Simulation summary

With DD-PBE0 on HSE06 geometries, we obtain for the C<sub>O</sub>–Y<sub>Al</sub> complex in alpha-Al<sub>2</sub>O<sub>3</sub> (charge +3, spin 1/2, about C1 symmetry, nucleus: O with 4 Al at 1.84 to 1.96 Å, 2.52 Å from the atom with the most spin) a ¹⁷O isotropic hyperfine coupling constant of -15.7 MHz, an anisotropic ¹⁷O hyperfine coupling constant b (A∥ = a + 2b) of -5.98 MHz and a spin density integrated over the atom's Voronoi cell of 0.033 electrons.

Calculations on the La<sub>Zr</sub>–Ti<sub>Zr</sub> complex in monoclinic ZrO<sub>2</sub> (charge 0, spin 1/2, about C1 symmetry, nucleus: O with 3 Zr at 2.06 to 2.14 Å, 2.68 Å from the atom with the most spin) with DD-PBE0 on HSE06 geometries (remark: a lower, rearranged state exists) yield a ¹⁷O isotropic hyperfine coupling constant of -5.51 MHz, an anisotropic ¹⁷O hyperfine coupling constant b (A∥ = a + 2b) of -4.77 MHz and a spin density integrated over the atom's Voronoi cell of 0.026 electrons.

Calculations on the C<sub>O</sub>–Y<sub>Hf</sub> complex in monoclinic HfO<sub>2</sub> (P2<sub>1</sub>/c, No. 14) (charge +2, spin 1/2, on the O site with 3 Hf at a mean 2.08 Å, about C1 symmetry, nucleus: O with 4 Hf at 2.12 to 2.28 Å, 2.56 Å from the atom with the most spin) with PBEsol on HSE06 geometries yield a ¹⁷O isotropic hyperfine coupling constant of -7.56 MHz, an anisotropic ¹⁷O hyperfine coupling constant b (A∥ = a + 2b) of -2.68 MHz, an eQV_zz/h at the ¹⁷O nucleus of -1.06 MHz and a spin density integrated over the atom's Voronoi cell of 0.022 electrons.